{"compound": "Hf₅Si₃(101̄1) grown on TaTe₄(100)", "method": "r²SCAN+rVV10", "ideal work of separation (W_sep) [J m⁻²]": 2.00, "shortest film–substrate distance [Å]": 2.62, "ΔΦ (film relative to the substrate) [eV]": -1.19}
{"compound": "AlInN₂(100) [wurtzite (11-20)] grown on InGa₃N₄(010) [wurtzite (11-20)]", "method": "r²SCAN+rVV10", "ideal work of separation (W_sep) [J m⁻²]": 4.28, "shortest film–substrate distance [Å]": 1.88, "interface dipole Δ [eV]": 0.32}
{"compound": "C2/m NbSb2(20-1) on R3m InGaZnO4(11-20)", "method": "r²SCAN+rVV10", "remark": "this method failed a lab check: work of separation", "ideal work of separation (W_sep) [J m⁻²]": 0.58}
{"compound": "FeSe₂(101) grown on cubic GeTe(100)", "method": "r²SCAN+rVV10", "ideal work of separation (W_sep) [J m⁻²]": 0.83, "shortest film–substrate distance [Å]": 2.64, "interface dipole Δ [eV]": 0.51}
{"compound": "Sc₂O₂S(0001) grown on Ca₂Pt₃O₈(0001)", "method": "r²SCAN+rVV10", "ideal work of separation (W_sep) [J m⁻²]": 0.51, "shortest film–substrate distance [Å]": 2.37, "interface dipole Δ [eV]": 0.97}
{"compound": "MgCu₂(110) grown on AlGaAs₂(100) [zincblende (110)]", "method": "r²SCAN+rVV10", "remark": "this method failed a lab check: work of separation", "ideal work of separation (W_sep) [J m⁻²]": 1.71}
{"compound": "P4/mmm Ba2Nb5O9(001) on I4/mmm Ba4Sb2O(001)", "method": "r²SCAN+rVV10", "remark": "this method failed a lab check: work of separation", "ideal work of separation (W_sep) [J m⁻²]": 0.91}
{"compound": "PrPt₂(100) grown on WO₃(001)", "method": "r²SCAN+rVV10", "remark": "this method failed a lab check: work of separation", "ideal work of separation (W_sep) [J m⁻²]": 2.65}
{"compound": "Zn₃P₂(100) grown on TmNiSb(110)", "method": "r²SCAN+rVV10", "ideal work of separation (W_sep) [J m⁻²]": 1.79, "shortest film–substrate distance [Å]": 2.29, "interface dipole Δ [eV]": 1.06}
{"compound": "Ti₃Al(101̄0) grown on triclinic HfZrO₄(110) [baddeleyite (110)]", "method": "r²SCAN+rVV10", "remark": "this method failed a lab check: work of separation", "ideal work of separation (W_sep) [J m⁻²]": 2.33}
{"compound": "Sb₂Se₃(100) grown on LaP(100)", "method": "r²SCAN+rVV10", "ideal work of separation (W_sep) [J m⁻²]": 0.45, "shortest film–substrate distance [Å]": 3.02, "interface dipole Δ [eV]": 0.46}
{"compound": "Li₂Te(110) grown on Gd₂O₃(110)", "method": "r²SCAN+rVV10", "ideal work of separation (W_sep) [J m⁻²]": 0.94, "shortest film–substrate distance [Å]": 1.81, "interface dipole Δ [eV]": 1.78}
{"compound": "Al3Sc(111) on Nb-ended Nb2AlC(0001) (211 MAX structure)", "method": "r²SCAN+rVV10", "separation work [J m⁻²]": 3.91, "adhesion energy W_ad (capped at twice the metal's surface energy) [J m⁻²]": 3.00, "Young contact angle θ_Y [degrees]": 0, "equilibrium interface separation d_eq [Å]": 2.41}
{"compound": "CuS₂(110) grown on ScPdSb(110)", "method": "r²SCAN+rVV10", "remark": "this method failed a lab check: work of separation", "ideal work of separation (W_sep) [J m⁻²]": 2.14}
{"compound": "Al₅C₃N(0001) grown on InGaO₃(0001)", "method": "r²SCAN+rVV10", "ideal work of separation (W_sep) [J m⁻²]": 1.26, "shortest film–substrate distance [Å]": 1.88, "interface dipole Δ [eV]": 0.75}
{"compound": "P63/mmc La(0001) on Pm-3m TiIr3(100)", "method": "r²SCAN+rVV10", "ideal work of separation (W_sep) [J m⁻²]": 4.41, "shortest film–substrate distance [Å]": 2.65, "ΔΦ (film relative to the substrate) [eV]": -1.78}